formula; symmetry; case; theory; remark; isotropic ²⁹Si hyperfine coupling a [MHz]; axial ²⁹Si hyperfine coupling b (A∥ = a + 2b) [MHz]
α-quartz silicon(IV) oxide; #154; hafnium-for-silicon substitution neighboring a zirconium-for-silicon substitution, charge +1, spin 1/2, about C1 symmetry, nucleus: Si with 4 O at 1.59 to 1.63 Å, 3.53 Å from the atom with the most spin; PBEsol on HSE06 geometries; the isotropic part lacks core polarization; 5.35; -0.48
monoclinic hafnium(IV) oxide; -; silicon-for-hafnium substitution neighboring copper at an interstitial site, charge 0, spin 1/2, about C1 symmetry, nucleus: Si with 3 O at 1.64 to 1.67 Å, 1 Cu at 2.16 Å and 1 Hf at 2.85 Å, part of the defect, 2.16 Å from the atom with the most spin; DFT-HSE06; the isotropic part lacks core polarization; -804; -34.1
c-elemental silicon; -; gallium on a lattice site neighboring chromium at an interstitial site, charge 0, spin 5/2, about C3v symmetry, nucleus: Si with 4 Si at 2.32 to 2.35 Å, 4.82 Å from the atom with the most spin, mean of 3 alike; DD-PBE0 on HSE06 geometries; the isotropic part lacks core polarization; -5.91; -0.44
Si2N2O; Cmc21; N on O's site next to N on O's site, charge -1, spin 1/2, about Cs symmetry, nucleus: Si with 1 O at 1.62 Å and 3 N at 1.72 Å, 4.17 Å from the atom with the most spin, mean of 2 alike; PBEsol on HSE06 geometries; "this charge is never the stable one; the isotropic part lacks core polarization"; -5.37; -0.67
4H-carborundum; #186; antisite silicon on the carbon sublattice neighboring a titanium-for-silicon substitution, 4H polytype, charge -1, spin 1/2, on the quasi-cubic site of C and the quasi-cubic site of Si, about Cs symmetry, nucleus: Si with 4 C at 1.83 to 1.95 Å and 1 Ti at 2.64 Å, 2.64 Å from the atom with the most spin, mean of 2 alike; DFT-HSE06; "rough, as it's sensitive to the k-mesh; the isotropic part lacks core polarization"; -9.60; -0.77
β-Si3N4; P63/m; Ir on Si's site, charge -1, spin 1, about Cs symmetry, nucleus: Si with 4 N at 1.67 to 1.79 Å, 2.8 Å from the atom with the most spin; PBEsol on HSE06 geometries; "the ground state is unsure; the isotropic part lacks core polarization"; 3.50; -0.77
zircon-type hafnium(IV) silicate; -; antisite silicon on the hafnium sublattice neighboring an yttrium-for-hafnium substitution, charge 0, spin 1/2, about Cs symmetry, nucleus: Si with 4 O at 1.59 to 1.70 Å, 1.7 Å from the atom with the most spin; DD-PBE0 on HSE06 geometries; "a lower, rearranged state exists; the isotropic part lacks core polarization"; 30.6; -1.06
zinc-blende SiGe; -; mercury-for-silicon substitution, an ordered alloy, charge -1, spin 1/2, about Cs symmetry, nucleus: Si with 4 Ge at 2.40 Å, 5.97 Å from the atom with the most spin, mean of 2 alike; r2SCAN on HSE06 geometries; "sensitive to the k-mesh; the isotropic part lacks core polarization"; -10.5; -2.16
2H-aluminium nitride; -; silicon-for-aluminum substitution neighboring a nitrogen vacancy defect, charge -1, spin 1/2, about Cs symmetry, nucleus: Si with 3 N at 1.83 to 1.87 Å, part of the defect, 2.78 Å from the atom with the most spin; DD-PBE0 on HSE06 geometries; the isotropic part lacks core polarization; 20.7; -3.19